Calculated properties

* zinc-blende CdTe [F-43m], neutral Cd interstitial, 32-atom cell: DFT-PBEsol max. displacement of host atoms 0.088 Å